Task: estimate the r2SCAN meta-GGA result for diffusion of the pair of substitutional Mn and a vacancy on Si sites along the Σ11 (113)[1-10] symmetric tilt grain boundary in fluorite NiSi2 (remark: not checked against measurements).
Answer: segregation energy referenced to the identical defect in bulk NiSi2 (negative values favor segregation) -0.74 eV